{"formula": "H at an interstitial site in amorphous In-Al-Zn oxide (In:Al:Zn = 3:1:2 at. ratio)", "case": "154-atom cell, configuration 3", "xc": "r2SCAN", "remark": "a learned potential made the glass; not checked against measurements; the RPA puts such levels lower in energy; the trap may ionise in a larger cell", "(+1/-1) charge transition level below the conduction band minimum, between the most stable site of each charge state [eV]": -0.93}
{"formula": "wurtzite zinc oxide", "case": "vanadium on the Zn site, most stable geometry for each charge state", "xc": "HSE06", "remark": "not checked against measurements", "defect level E(+2/+1) − Ev, hydrostatic strain with ΔV/V₀ = -1.5% [eV]": 1.361, "defect level E(+2/+1) − Ev, hydrostatic strain with ΔV/V₀ = +1.5% [eV]": 1.465, "(+2/+1) charge transition level above the VBM at -2% biaxial strain in the (001) plane [eV]": 1.317, "(+2/+1) charge transition level above the VBM at +2% biaxial strain in the (001) plane [eV]": 1.524, "ε(+2/+1) − E_VBM for the lowest-energy orientation under [100] uniaxial stress at -1% strain [eV]": 1.386, "ε(+2/+1) − E_VBM for the lowest-energy orientation under [100] uniaxial stress at +1% strain [eV]": 1.413}
{"formula": "polar Pca2₁ ZrO2 containing La on 6.25% of cation sites together with compensating O-site vacancies on 1.56% of O sites", "case": "(111) layer, 0% biaxial strain, one quasi-random Zr30La2O63 structure, lowest polarization-inversion path found with no constraint on the path, 32 formula units", "xc": "PBEsol", "remark": "not checked against measurements", "activation barrier for ferroelectric switching [meV per formula unit]": 26.5}
{"formula": "amorphous In-Ga mixed oxide with a molar In-to-Ga ratio of 1:5", "case": "Ga atom (with a share of the trapped electrons; neighbours O at 1.84, 1.90 and 1.91 Å; nearest metal Ga at 2.47 Å; 1.73 Å from the defect) at an O vacancy (charge 0; the missing O was bonded to 3 Ga; nearest metals Ga at 1.4 Å, Ga at 1.7 Å, Ga at 2.1 Å, Ga at 3.1 Å and Ga at 3.6 Å)", "xc": "r2SCAN", "remark": "a learned potential made the glass", "additional s electron count in the atom's sphere compared with its defect-free value": 0.08}
{"formula": "hexagonal La2O3(0001) dosed from the pristine state to 5.8 adsorbed HBr per nm²", "case": "removal of one surface atom as LaBr3(g), 1.20 nm² supercell", "xc": "HSE06//r2SCAN+rVV10", "remark": "not checked against measurements; a rebuilt layer, which a real surface needn't reach; an upper bound", "ΔE_removal at the most favorable site found, with any ligands drawn from the surface [eV]": 4.32}
{"formula": "alpha-alumina", "case": "nearest-neighbor Zr_Al–Ge_Al pair, most stable geometry for each charge state", "xc": "DD-r2SCAN", "remark": "not checked against measurements", "relaxation volume ΔV_rel of the 0 charge state [Å³]": 19.8, "strain derivative of the formation energy in charge state 0 under tensile biaxial strain in the (001) plane [meV/%]": -601, "strain coefficient of the formation energy for uniaxial stress along [100], tension positive, charge state q = 0 [meV/%]": -212}
{"formula": "α-cristobalite SiO2(101) with 4.9 single silanols per nm²", "case": "reaction Si-O-H* + Zr(NMe2)4 → Si-O-Zr(NMe2)3* + HNMe2 (next cycle's ligand exchange; following O-H* + SiCl4 → O-SiCl3* + HCl and then O-SiCl3* + H2O → O-SiCl2(OH)* + HCl and then O-SiCl2(OH)* + H2O → O-SiCl(OH)2* + HCl and then O-SiCl(OH)2* + H2O → O-Si(OH)3* + HCl; the grafted Si is bonded to one O of the surface), 1.63 nm² cell", "xc": "HSE06-D3(BJ)//r2SCAN+rVV10", "remark": "not checked against measurements", "reactant adsorption energy (negative if bound) [eV]": -1.52, "energy of the separated products relative to the separated reactants [eV]": -1.44, "ΔE from infinitely separated reactants to infinitely separated products for the best of the sites tested [eV]": -1.71, "net energy change for adsorption plus surface reaction, starting from separated reactants and excluding product desorption [eV]": -2.08, "desorption energy of the gaseous byproduct [eV]": 0.64}
{"formula": "Nb-doped Mo(110)/bilayer graphene coincidence interface", "case": "solute density one per 1.12 nm², 16:22 coincidence cell, 6.2° rotation, graphene strained by -0.1% and -2.6%", "xc": "RPBE+D4", "remark": "the same calculation in r2SCAN missed its lab check; an idealized interface, with no sites tried inside the graphene; its dispersion energy is unsure; its electronic state is unsure", "Rice–Wang ΔW_sep per solute atom (solute on the graphene fracture surface, < 0 if embrittling) [eV]": 6.10}
{"formula": "gaseous MgMe(OH)", "case": "name: hydroxo(methyl)magnesium", "xc": "binary-encounter-Bethe (BEB) theory on Hartree-Fock orbitals with an ωB97M-V threshold", "remark": "this method missed its lab check", "σ_max (total electron-impact ionization) [Å²]": 7.64}
{"formula": "bare, unpassivated (-111) surface of the monoclinic polymorph of HfO2", "case": "Co atom (in C11H10Co2O5; bonded to 5 C and Co) of the adsorbed product of the step CCTBA → CO* + C11H10Co2O5* (CCTBA dissociates at its Co-C bond), surface coverage 0.76 nm⁻²", "xc": "PBEsol ΔSCF on r2SCAN+rVV10 geometries", "remark": "its lab check passed, but had no case like this; its calibration, in a metal, may not carry over; the product may have lower forms; less sure for a transition metal in a compound", "Co 2p3/2 core-level binding energy (CLBE, from the surface's pre-adsorption vacuum level, aligned to one measured peak) [eV]": 786.16}
{"formula": "lone Sn adatom on the Ru(0001)-(1×1)-H surface with H at the fcc sites", "xc": "r2SCAN+rVV10", "shortest interatomic distance to Ru at the equilibrium adsorption site (lowest in energy) [Å]": 2.72, "adsorption height at the most stable site, measured from the clean surface's topmost atom [Å]": 1.25, "Bader charge at the most stable site [e]": 0.54, "magnitude of the adatom's Hirshfeld magnetic moment (spin only) at the lowest-energy site [Bohr magnetons]": 0.00}
{"formula": "MeOH adsorbed on bare tetragonal SrTiO3(001), SrO-ended", "case": "coverage 0.83 per nm², reacted: split into CH3O (on Sr) and H (on O), 1 O-H bond opened", "xc": "rev-vdW-DF2//r2SCAN+rVV10", "remark": "not checked against measurements; the real surface's reconstruction is left out", "reactive adsorption energy relative to the gas-phase molecule (negative = exothermic) [eV]": -1.40}
{"formula": "amorphous In-Ga-Zn oxide (In:Ga:Zn = 3:1:1)", "case": "In atom (bonded to 6 O; to 5 O without the defect; 3.85 Å from the defect) at an O vacancy (charge 0; the missing O was bonded to 2 In and 2 Zn; nearest metals In at 1.6 Å, In at 1.8 Å, Zn at 2.3 Å, Zn at 2.5 Å and Zn at 3.2 Å)", "xc": "r2SCAN", "remark": "not checked against measurements; a learned potential made the glass; includes a lasting rearrangement of the glass; with the core hole its sign may differ", "ΔEB(In 1s, initial state) with respect to the pristine-film In average [eV]": -0.16, "In 1s binding energy shift in the initial-state approximation, relative to the same atom without the defect [eV]": -0.22}
{"formula": "one substitutional rhodium atom on the molybdenum sublattice 1.2 Å below the hexagonal MoSi2(10-11) surface terminated by silicon", "xc": "BEEF-vdW on rescaled rev-vdW-DF2 geometries", "remark": "the same calculation in rev-vdW-DF2 missed its lab check on pure metals", "energy to replace one molybdenum atom with rhodium using the elemental solids as reservoirs [eV]": -0.35, "segregation energy relative to the equivalent site 4.6 Å below the surface (negative if this site is favored) [eV]": -0.74}
{"formula": "HCOOH(ads) → CHOH(ads) + O(ads) on Mo(110) at a (CH3)3CN precoverage of 2.9 nm⁻²", "case": "supercell area of 1.75 nm²", "xc": "optB88-vdW//rev-vdW-DF2", "remark": "not checked against measurements", "energy of reaction with all species adsorbed separately [eV]": -1.44}
{"formula": "amorphous Ga-Zn mixed oxide with a molar Ga-to-Zn ratio of 1:1", "case": "Ga atom (bonded to 4 O; 2.81 Å from the defect) at interstitial H (charge -1; as a hydroxyl; nearest metals Zn at 2.4 Å, Zn at 2.5 Å, Ga at 2.6 Å, Ga at 2.8 Å and Zn at 3.0 Å)", "xc": "r2SCAN", "remark": "such values missed their lab check; a learned potential made the glass; metals trap two of the electrons; includes a lasting rearrangement of the glass", "C_Q (e²qQ/h) of ⁷¹Ga [MHz]": 6.3, "electric field gradient asymmetry parameter": 0.81}